First-principles data

HSE06 on r2SCAN geometries gives an O atom (bonded to 2 In, 1 Ga and 1 Zn; 3.59 Å from the defect) at interstitial H (charge -1; as a hydroxyl; nearest metals Ga at 2.6 Å, In at 2.7 Å, In at 2.7 Å, In at 2.9 Å and Zn at 3.0 Å) in low-density a-InGaZnO₄ (ρ = 5.24 g/cm³) (remark: such values missed their lab check; a learned potential made the glass; metals trap two of the electrons, and in HSE06 such forms are almost never as stable as charge +1; includes a lasting rearrangement of the glass) a quadrupole coupling C_Q of ¹⁷O of -2.27 MHz.

r2SCAN gives an O atom (bonded to 2 In and 1 Ga; to 2 In, 1 Ga and 1 Zn without the defect; 3.48 Å from the defect) at an O vacancy (charge +2; the missing O was bonded to 1 In, 1 Ga and 2 Zn; nearest metals Zn at 2.0 Å, Zn at 2.3 Å, In at 2.6 Å, Ga at 2.6 Å and In at 3.3 Å) in amorphous In-Ga-Zn oxide (In:Ga:Zn = 3:1:2) (remark: such values missed their lab check; a learned potential made the glass) a quadrupole coupling C_Q of ¹⁷O of 5.00 MHz and a field-gradient asymmetry η of 0.19.

r2SCAN predicts that an O atom (bonded to 1 In, 1 Ga and 1 Zn; 2.54 Å from the defect) at an O vacancy holding two H (charge +2; as one H on metal and a hydroxyl; the missing O was bonded to 2 In, 1 Ga and 1 Zn; nearest metals Ga at 1.7 Å, In at 2.2 Å, Zn at 2.6 Å, In at 2.7 Å and Ga at 3.7 Å) in amorphous In-Ga-Zn oxide (In:Ga:Zn = 1:3:2) (remark: such values missed their lab check; a learned potential made the glass) has a quadrupole coupling C_Q of ¹⁷O of 5.01 MHz and a field-gradient asymmetry η of 0.19.

HSE06 on r2SCAN geometries gives an O atom (bonded to 4 In at 2.06 to 2.20 Å) in amorphous In-Ga mixed oxide with a molar In-to-Ga ratio of 3:1 (melt-quench model no. 1, without defects) (remark: such values missed their lab check; a learned potential made the glass; the sign means little, as η is near 1) a quadrupole coupling C_Q of ¹⁷O of 1.29 MHz.

HSE06 on r2SCAN geometries gives an O atom (bonded to 3 In and 1 Ga; 3.65 Å from the defect) at an O vacancy holding two H (charge 0; as two H on metals; the missing O was bonded to 3 In and 1 Zn; nearest metals In at 2.0 Å, In at 2.2 Å, In at 2.3 Å, Zn at 3.1 Å and Ga at 3.6 Å) in a-InGaZnO (In:Ga:Zn = 2:1:1) (remark: such values missed their lab check; a learned potential made the glass) a quadrupole coupling C_Q of ¹⁷O of -1.19 MHz.

r2SCAN gives an O atom (of a hydroxyl; neighbours Ga at 2.01 Å (which has 4 O), Zn at 2.07 Å (4 O), In at 2.27 Å (5 O); H at 1.013 Å; 1.01 Å from the defect) at interstitial H (charge +1; as a hydroxyl; nearest metals Ga at 2.4 Å, In at 2.6 Å, In at 2.6 Å, Zn at 2.7 Å and Zn at 2.9 Å) in a-InGaZnO (In:Ga:Zn = 1:3:6) (remark: such values missed their lab check; a learned potential made the glass; the sign means little, as η is near 1) a quadrupole coupling C_Q of ¹⁷O of 3.88 MHz and a field-gradient asymmetry η of 0.92.